DFT results

## diamond cubic Si [#227], defect pair of a substitutional tin atom and a silicon interstitial, net magnetization 0 μB (q = +2), 1 μB (q = +1)
r2SCAN results
remark: one charge is never the lowest (negative U); such barriers missed their lab check, and real ones can be far lower
classical h⁺ capture barrier (CCD curve crossing, q$_{initial}$ = +1): 0.02 eV

## corundum (Al$_2$O$_3$), rhodium incorporated on the aluminum sublattice, net magnetization 1 μB (q = -3), 0 μB (q = -4)
HISS results
remark: one charge is never the lowest (negative U); an unsure charge correction; such barriers missed their lab check, and real ones can be far lower
height of the crossing point above the initial-state minimum in the configuration coordinate diagram, electron capture at q = -3: 0.11 eV
electron capture barrier from Marcus theory (initial charge state -3): 0.08 eV

## beta-Si3N4 [P63/m], Se on N's site, on the N site with 3 Si neighbours at a mean 1.74 Å, net spin 0 μB at charge +1 and 1 μB at charge 0, in a metastable form at charge 0
HSE06 results
remark: one charge is never the lowest (negative U); such barriers missed their lab check, and real ones can be far lower
classical h⁺ capture barrier (CCD curve crossing, q$_{initial}$ = 0): 1.38 eV

## monoclinic HfO$_2$ [#14], defect pair of strontium incorporated on the hafnium sublattice and hydrogen in an interstitial position, net magnetization 1 μB (q = -2), 0 μB (q = -3)
HSE06 results
remark: one charge is never the lowest (negative U); the pair isn't bound at some charges; one vibration describes it poorly; the host also self-traps holes; from an extrapolated curve; such barriers missed their lab check, and real ones can be far lower
classical h⁺ capture barrier (CCD curve crossing, q$_{initial}$ = -3): 0.54 eV